r²SCAN predicts that the (112) surface of Rh2HfGa in I4/mmm has an E_surf of 1.8 J/m^2.
r²SCAN predicts that the (101) tetragonal Zn8Be8TiGe15N32 surface in P-4 has an E_surf of 2.1 J/m^2.
r2SCAN+rVV10 gives the (001) triclinic Cs3C14 surface in P-1 an E_surf of 0.2 J/m^2.
r2SCAN+rVV10 predicts that the (21-30) hexagonal ThO2 surface in P63/mmc (remark: perhaps lowered by a distortion) has an E_surf of 0.4 J/m^2.
r2SCAN+rVV10 gives the (211) surface of PbF2 in Fm-3m an E_surf of 0.5 J/m^2.
r²SCAN predicts that the (101) tetragonal CrTiN2 surface in I41/amd has an E_surf of 2.1 J/m^2.
r²SCAN predicts that the (011) orthorhombic ReZn5Al surface in Immm (same facet, different termination) has an E_surf of 1.3 J/m^2.
r²SCAN gives the (101) face of tetra-auricupride (CuAu) an E_surf of 1.1 J/m^2.
r2SCAN+D4 gives the (001) surface of zavaritskite (BiOF) in P4/nmm an E_surf of 0.3 J/m^2.
r²SCAN gives the (103) tetragonal Zr4Fe3RuGe4 surface in P-42m an E_surf of 2.0 J/m^2.
r²SCAN predicts that the (001) tetragonal LaCo9Ge4 surface in I4/mcm has an E_surf of 1.7 J/m^2.
r²SCAN predicts that the (111) cubic Cs16TlAg8Bi7Cl48 surface in Fm-3m (remark: may be polar) has an E_surf of 0.3 J/m^2.